With DFT (r2SCAN), we obtain for NiCoSb2S2 (P21) a N(EF) with SOC of 0.18 per eV per atom.
With r²SCAN+rVV10, we obtain for Ca3Ga2Sb4 (Pnnm) a N(EF) with SOC of 0.02 per eV per atom.
With DFT (r2SCAN), we obtain for ScAu2Zn2 (I4/mmm) a N(EF) with SOC of 0.36 per eV per atom.
Calculations on K3TlMn2Br9 (P-3m1) with r²SCAN+U+rVV10 yield a N(EF) with SOC of 0.12 per eV per atom.